First-principles data

With PBEsol, we obtain for TiHfSi2 (Pmn21, no. 31) a density of states N(E) averaged over approximately E_F ± 0.2 eV of 0.271 states/eV per atom.
With optB88-vdW, we obtain for In6ZrAl (P4/mmm, no. 123) (same cell size and shape as MgZrIn6) a density of states N(E) averaged over approximately E_F ± 0.2 eV of 0.386 states/eV per atom.
Calculations on YZrAs2 (R-3m) (on the lattice of YZrP2) with LDA (VWN) yield a density of states N(E) averaged over approximately E_F ± 0.2 eV of 0.405 states/eV per atom and an average Fermi velocity of 6.023 10⁵ m/s.
Calculations on Zn2AuY3 (P-3m1, no. 164) with HSE06 yield a density of states N(E) averaged over approximately E_F ± 0.2 eV of 0.601 states/eV per atom.